Computed values

Within r2SCAN+rVV10, RbSb₃Se₅ (space group P2₁/c, #14) is found to have a band centre from the valence band top (filled shells, Se 4p) of -2.26 eV.
Within r2SCAN+rVV10, Li2AgPaCl8 (space group P-1) is found to have a band centre from the valence band top (filled shells, Cl 3p) of -2.87 eV.
Within DFT (r2SCAN), Sn₂CrLa₆S₁₄ (space group P1, #1) is found to have a band centre from the valence band top (filled shells, Sn 5s) of -9.67 eV, an electrons per atom (filled shells, Sn 5p) of 1.9, an electrons per atom (filled shells, S 3p) of 4.6 and a band centre from the valence band top (filled shells, S 3p) of -3.37 eV.
Cs2HfTe3 (space group Cmcm) was studied in r2SCAN+rVV10, where its band centre from the valence band top (filled shells, Te 5p) equals -1.74 eV.
Within r2SCAN+rVV10, CdCe₂Rb₂Se₆ (space group C2/m, #12) is found to have a band centre from the valence band top (filled shells, Cd 4d) of -7.54 eV, an electrons per atom (filled shells, Se 4p) of 4.7 and a band centre from the valence band top (filled shells, Se 4p) of -1.21 eV.
Within r2SCAN+U+rVV10, Tl2CaMnBr6 (space group R-3) is found to have a band centre from the valence band top (filled shells, Br 4p) of -1.57 eV.
Within r2SCAN+U+rVV10, InNiTlBr₆ (space group P312, #149) is found to have a band centre from the valence band top (filled shells, In 5s) of -6.16 eV, an electrons per atom (filled shells, In 5p) of 1.5, an electrons per atom (filled shells, Br 4p) of 5.4 and a band centre from the valence band top (filled shells, Br 4p) of -1.96 eV.
SrLaAuTe3 (space group Pnma) was studied in r2SCAN+rVV10, where its band centre from the valence band top (filled shells, Te 5s) equals -10.81 eV, its electrons per atom (filled shells, Te 5p) equals 4.7 and its band centre from the valence band top (filled shells, Te 5p) equals -2.21 eV.
Within r2SCAN+rVV10, TiCsSeS₂ (space group P1̄, #2) is found to have a band centre from the valence band top (filled shells, S 3p) of -2.22 eV.
Within r2SCAN+rVV10, Ge4Te3Se (space group P2/c) is found to have a band centre from the valence band top (filled shells, Te 5p) of -3.33 eV, an electrons per atom (filled shells, Se 4p) of 4.3 and a band centre from the valence band top (filled shells, Se 4p) of -3.64 eV.
Within r2SCAN+rVV10, Sn₂Cs₂ICl₅ (space group Amm2, #38) is found to have a band centre from the valence band top (filled shells, I 5p) of -2.84 eV, an electrons per atom (filled shells, Cl 3p) of 5.5 and a band centre from the valence band top (filled shells, Cl 3p) of -3.92 eV.
ordered SnTe₀.₂₅Se₀.₇₅ (space group Pm, #6) was studied in r2SCAN+rVV10, where its band centre from the valence band top (filled shells, Te 5p) equals -2.72 eV, its electrons per atom (filled shells, Se 4p) equals 4.5 and its band centre from the valence band top (filled shells, Se 4p) equals -3.02 eV.
NaLaCdCl6 (space group P-31c) was studied in r2SCAN+rVV10, where its band centre from the valence band top (filled shells, Cl 3p) equals -1.03 eV.
Within r2SCAN+rVV10, Al₄BaTe₇ (space group Pc, #7) is found to have a band centre from the valence band top (filled shells, Te 5p) of -1.94 eV.
Within r2SCAN+rVV10, In₂LiS₃I (space group Cm, #8) is found to have a band centre from the valence band top (filled shells, I 5p) of -1.70 eV.
orthorhombic GeTe was studied in r2SCAN+rVV10, where its band centre from the valence band top (filled shells, Te 5p) equals -3.27 eV.